Calculated properties

Task: estimate the LAK ΔSCF on r2SCAN geometries result for an In atom (with a share of the trapped electrons; neighbours O at 2.23, 2.27, 2.32, 2.35 and 2.39 Å; nearest metal In at 2.86 Å; 1.78 Å from the defect) at an O vacancy with one H 3.2 Å away (charge -1; as H on metal; the missing O was bonded to 4 In; the metals nearest to the vacant site are In at 1.8 Å, In at 1.8 Å, In at 2.4 Å, In at 3.8 Å and In at 3.8 Å) in amorphous oxide of In and Ga in the atomic ratio 3:1 (remark: not checked against measurements; a learned potential made the glass; metals trap two of the electrons, and in HSE06 such forms are almost never as stable as charge +1; without the cell's charged background, about 0.2 eV higher per unit of positive charge).
Answer: core-level In 3d binding-energy shift (relative to its element's mean in the defect-free film) -0.17 eV

Q: What does LDA give for Sc-W co-doped m-ZrO2 (P21/c), 6.25 cat% Sc and 3.12 cat% W (0 GPa, Zr29Sc2WO64 quasirandom supercell, single configuration)?
A: The mean static permittivity (at fixed strain) is 19.9, the lowest principal static permittivity (at fixed strain) is 16.1, the middle principal static permittivity (at fixed strain) is 20.7 and the highest principal static permittivity (at fixed strain) is 22.8.